{"formula": "In3GaNPAs2", "sg": "Cm, no. 8", "xc": "r²SCAN", "average In-site bond length (first coordination sphere) [Å]": 2.227}
{"formula": "ordered In2S2Te0.5Se0.5", "sg": "Cm, no. 8", "xc": "HSE06+D3", "average In-site bond length (first coordination sphere) [Å]": 2.595}
{"formula": "In6S2Se2Te5", "sg": "C2/m, no. 12", "xc": "r²SCAN+D3(BJ)", "average In-site bond length (first coordination sphere) [Å]": 2.887}
{"formula": "In5NPSb3", "sg": "Cm, no. 8", "xc": "r²SCAN", "average In-site bond length (first coordination sphere) [Å]": 2.622}